DFT results

Compound, System, Method, Remark, Result
SiO2 on Si(001) under 1.5% biaxial tension, "Si dangling bond (backed by three Si, a model of the Pb1 centre) near the interface, 1.1 Å deep in Si, measured from interface 1", HSE06 hybrid DFT, one site in one model; this method failed its lab check, "(+1/0) charge transition level above the Si VBM 0.04 eV; separation of the Si conduction-band bottom from the +1/0 charge-state transition level, E_CBM − ε 0.84 eV; E(+1/0) − EV, with EV of amorphous SiO2 3.55 eV; thermodynamic transition level (+1/0), energy below the conduction band minimum of amorphous SiO2 3.92 eV"
H interstitial near the interfaces of HfO2 on SiO2 on Si(001), "interface 1 (upper (001) face of Si, against SiO2), 6.5 Å deep in Si, 2 bonded Si neighbours when charged +1, 1 when charged -1", HISS, one site in one model; its depth differs with its charge; the same calculation in HSE06 missed its lab check, (+1/-1) charge transition level above the Si VBM 1.06 eV
Si vacancy with added 2 H near the interface of Si3N4 on Si(001), "3.8 Å deep in Si, measured from interface 1", r2SCAN meta-GGA, one site in one model; the same calculation in HSE06 missed its lab check, (+1/0) charge transition level above the Si VBM 0.17 eV; (0/-1) charge transition level above the Si VBM 0.57 eV
nitrogen vacancy (V_N) in the vicinity of the Si4O5N2/Si(001) interface, "layer: amorphous Si4O5N2, distance from interface 1: 4.1 Å, bonded atoms: 3 Si", r2SCAN meta-GGA, one site in one model; a metastable level in HSE06; the defect moves or rebonds away from this site; includes a wider rearrangement of the stack; the same calculation in HSE06 missed its lab check, (+1/0) charge transition level above the Si VBM 0.63 eV
a Si vacancy near the interface of HfO2 on Si(001), "3.1 Å into the Si from interface 1, the upper (001) face of Si against HfO2, at a site bonded to 4 Si", r2SCAN meta-GGA, one site in one model; one charge is only metastable; includes a wider rearrangement of the stack; the same calculation in HSE06 missed its lab check, (0/-1) charge transition level above the Si VBM 0.81 eV; (0/-2) charge transition level above the Si VBM 0.79 eV
H interstitial near the interfaces of Hf0.5Zr0.5O2 on SiO2 on Si(001), "2.0 Å into the amorphous Hf0.5Zr0.5O2 from interface 3, the second interface of SiO2 with Hf0.5Zr0.5O2, bonded to 1 O at charge +1, bonded to 1 Hf + 1 Zr at charge -1", HSE06 hybrid DFT, one site in one model; its depth differs with its charge; this method missed its lab check, "(+1/-1) charge transition level above the Si VBM 0.45 eV; separation of the Si conduction-band bottom from the +1/-1 charge-state transition level, E_CBM − ε 0.67 eV; E(+1/-1) − EV, with EV of amorphous Hf0.5Zr0.5O2 3.71 eV; thermodynamic transition level (+1/-1), energy below the conduction band minimum of amorphous Hf0.5Zr0.5O2 1.60 eV; E(+1/-1) − EV, with EV of amorphous SiO2 4.31 eV; thermodynamic transition level (+1/-1), energy below the conduction band minimum of amorphous SiO2 3.16 eV"
an O vacancy near the interface of Al2O3 on Si(001), "6.7 Å into the amorphous Al2O3 from interface 1, the upper (001) face of Si against Al2O3, at a site bonded to 3 Al", TASK, one site in one model; a metastable level in HSE06; includes a wider rearrangement of the stack; not converged with the cell's size; a lower structure may be missing; the same calculation in HSE06 missed its lab check, (+2/+1) charge transition level above the Si VBM 0.40 eV